First-principles data

CCSD(T)//ωB97X-D3(BJ) gives gaseous Si(O)HMe (name: hydrido(methyl)oxosilicon) (remark: not checked against measurements; the ion is at best metastable) an IP_ad of 10.04 eV.
r²SCAN-D4//ωB97X-D3(BJ) predicts that gaseous MnI(CO)3 (name: tricarbonyliodomanganese) (remark: not checked against measurements; a ground state's spin is unsure) has an IP_ad of 8.25 eV and an adiabatic EA of 2.42 eV.
ωB97M-V//ωB97X-D3(BJ) predicts that gaseous Cu(dmap)2 (name: bis(1-dimethylamino-2-propoxo)copper) (remark: not checked against measurements) has an IP_ad of 6.72 eV and an adiabatic electron affinity including structural rearrangement of the anion of 0.94 eV.
ωB97M-V//ωB97X-D3(BJ) predicts that gaseous Co(CO)2(CNMe) (name: dicarbonyl(methyl isocyanide)cobalt) (remark: not checked against measurements) has an IP_ad of 5.82 eV.